DFT results

Compound, Space group, Case, Theory, Remark, Result
m-HfO2, -, "Ti at the Hf position paired with Mg at the Hf position, net magnetization 1 μB (q = -1), 0 μB (q = -2)", HSE06 hybrid DFT, one charge is never the lowest (negative U); from an extrapolated curve; such values missed their lab check, "relaxation energy in charge state -1, from the equilibrium geometry of charge state -2 1.10 eV; mean number of phonons emitted (Huang–Rhys factor) on relaxing in charge state -1 from the charge -2 geometry 32"
wurtzite ZnO, P6_3mc, "Co at the Zn position, net magnetization 4 μB (q = +1), 3 μB (q = 0)", DD-r2SCAN, such values missed their lab check, "relaxation energy in charge state +1, from the equilibrium geometry of charge state 0 0.93 eV; mean number of phonons emitted (Huang–Rhys factor) on relaxing in charge state +1 from the charge 0 geometry 15; ħΩ (charge +1, +1/0 configuration coordinate) 61 meV; relaxation energy in charge state 0, from the equilibrium geometry of charge state +1 0.95 eV; mean number of phonons emitted (Huang–Rhys factor) on relaxing in charge state 0 from the charge +1 geometry 16; ħΩ (charge 0, +1/0 configuration coordinate) 57 meV"
4H-SiC, P63mc, "As on Si's site next to vanadium (V, which isn't a vacancy) on Si's site, on the hexagonal site of Si and the quasi-cubic site of Si, net spin 0 μB at charge +2 and 1 μB at charge +1", r2SCAN meta-GGA, the pair isn't bound at some charges; such values missed their lab check, "relaxation energy in charge state +2, from the equilibrium geometry of charge state +1 0.30 eV; mean number of phonons emitted (Huang–Rhys factor) on relaxing in charge state +2 from the charge +1 geometry 3.8; ħΩ (charge +2, +2/+1 configuration coordinate) 69 meV; relaxation energy in charge state +1, from the equilibrium geometry of charge state +2 0.30 eV; mean number of phonons emitted (Huang–Rhys factor) on relaxing in charge state +1 from the charge +2 geometry 3.9; ħΩ (charge +1, +2/+1 configuration coordinate) 68 meV"
low quartz (SiO2), -, "C at the O position paired with As at the Si position, net magnetization 0 μB (q = +1), 1 μB (q = 0)", HISS, it has rearranged away from the named sites; the same atoms are lower as another defect; such values missed their lab check, "relaxation energy in charge state +1, from the equilibrium geometry of charge state 0 1.49 eV; mean number of phonons emitted (Huang–Rhys factor) on relaxing in charge state +1 from the charge 0 geometry 34; ħΩ (charge +1, +1/0 configuration coordinate) 37 meV; relaxation energy in charge state 0, from the equilibrium geometry of charge state +1 1.53 eV; mean number of phonons emitted (Huang–Rhys factor) on relaxing in charge state 0 from the charge +1 geometry 32; ħΩ (charge 0, +1/0 configuration coordinate) 40 meV"